Computed values

compound & space group & method & remark & heat of formation [eV/atom] \\
\hline
CoPt3 & P4/mmm, no. 123 & LDA & doubtful: it includes the strain energy of another functional's geometry & -0.01 \\